optB86b-vdW gives KNb(BO3)2 (R-3) a crystal density of 3.34 g/cm³ and an energy above the convex hull of competing phases of 26 meV per atom.
DFT (PBEsol) gives Sr2Hg2I (P63/mmc) a crystal density of 6.74 g/cm³ and a DOS(EF) of 0.51 per eV per atom.
r2SCAN meta-GGA predicts that GaInMg5 (P4/mmm, No. 123) has a crystal density of 3.30 g/cm³, a cohesive energy (E_coh) of 2.10 eV atom⁻¹ and a DOS(EF) of 0.303 per eV per atom.
r2SCAN+rVV10 predicts that Be2SnF6 (Cmmm) has a crystal density of 3.94 g/cm³, an energy above the convex hull of competing phases of 103 meV per atom and a cohesive energy (E_coh) of 4.90 eV atom⁻¹.